With HISS, we obtain for AgAu₂Zn in P4/mmm (at 16 GPa) a wavenumber of the lowest-lying optical phonon at the Brillouin zone centre (negative if imaginary) of 84.38 cm-1.

Calculations on Au3BiSe4 in I-42m with HSE06 yield a N(E) within ~0.4 eV of EF of 0.445 states/eV per atom.

Calculations on InLuO₈Sb₂ in Cm with r²SCAN+D3(BJ)-ATM yield a relative permittivity εr (electronic contribution, averaged over directions) of 3.633 and a static refractive index n(0) averaged over directions of 1.906.

Calculations on trimanganese silicide (Mn₃Si) in Pm-3n with r2SCAN (remark: doubtful) yield a formation energy of -0.05 eV per atom. In the lab, Mn3Si (Fm-3m) shows a formation enthalpy of -0.356 eV/atom (298 K).

Calculations on AsMnSr in P4/nmm with HSE06+D3(BJ) (remark: not the ground state; doubtful: it relaxed to a cell whose proportions differ from the given one's by over 8%) yield an elastic stiffness constant C13 of 22.71 GPa, an elastic stiffness constant C33 of 63.70 GPa, an elastic stiffness constant C44 of 35.42 GPa, a maximum local spin moment of 4.258 Bohr magnetons, a polycrystalline Poisson's ratio ν (Hill average) of 0.181 and a polycrystalline longitudinal sound velocity of 4.328 km s⁻¹.

Calculations on 1T-palladium diselenide (-2% uniaxial strain along [0001]) with OFR2 yield a N(E) within ~0.2 eV of EF of 0.402 states/eV per atom, a mean Fermi velocity ⟨vF⟩ of 5.451 10⁵ m/s, a ΔE vs. the undeformed cell of 1.457 meV atom⁻¹ and a tension-positive uniaxial stress of -1.039 GPa.

With PBEsol, we obtain for AuCuPd₂V₆ in Amm2 a volume per atom of 13.6 Å³ per atom.

Calculations on Cu₂Ni in I4/mmm (-2.4% uniaxial strain along [110]) with AM05 yield a volume per atom of 10.9 Å³ per atom.

Calculations on Pt₂S₇SnTeTi in Cm with r2SCAN yield an average distance from Sn to its 6 nearest neighbors of 2.627 Å and an average distance from Ti to its 6 nearest neighbors of 2.459 Å.

Calculations on BaCaO₆RaTe in F-43m with vdW-DF2 yield a formation energy of -2.63 eV per atom.

With N12, we obtain for Al₂AsCuS₂ in I-4m2 a Debye temperature from elastic constants of 397.9 K.

With M06-SX, we obtain for BiBrMgSe₂ in C2/m a calculated energy band gap of 2.77 eV.

Calculations on F₂O₆P₂Zr in P-3m1 with r²SCAN+D3(BJ) (remark: doubtful) yield a c-axis lattice parameter of 5.809 Å.

With LDA, we obtain for FePb2 in Fmmm a formation energy of 0.28 eV per atom.

Calculations on Cu₂Si₂Zr in Fmmm with TM yield a volume per atom of 14.0 Å³ per atom.

Calculations on AlS in P63/mmc (on the lattice of GaS) with PET-OMat-S+D3(BJ) (machine-learned potential) (remark: without LO-TO splitting) yield an ω_max(Γ) of 490 cm-1.

With HSE06, we obtain for dimagnesium silicate (Mg₂SiO₄) in P-3m1 (-1.2% uniaxial strain along [1-100]) a calculated energy band gap of 6.70 eV. Measurements on unstrained Mg2SiO4 (forsterite, Pnma) find a band gap of 8.4 eV (single crystal).

Calculations on Cu2CdGeS4 in I-42m with PBEsol yield a bulk elastic modulus of 80 GPa.

With WC, we obtain for AgAl₃Cu₄ in P3m1 a N(E) within ~0.2 eV of EF of 0.312 states/eV per atom.

Calculations on cubic MnZrF6 in Fm-3m with HSE06 yield a magnetization M of 0.62 μB/atom.

Calculations on Ba2PdAuP2 in P-6m2 (at 6 GPa) with HSE06 yield a volume per atom of 23.2 Å³ per atom.

With PBEsol, we obtain for Al₂AuCuS₄ in I-4 (remark: doubtful) a relative permittivity εr (electronic contribution, averaged over directions) of 7.512 and a static refractive index n(0) averaged over directions of 2.741.

Calculations on CCu₂Ni₆ in Fm-3m (on the lattice of Ni6Zn2C) with LDA yield a N(E) within ~0.2 eV of EF of 1.003 states/eV per atom.

With PBEsol, we obtain for dolomite (C₂CaMgO₆) (+0.5% uniaxial strain along [0001]) a calculated Eg^dir of 5.425 eV.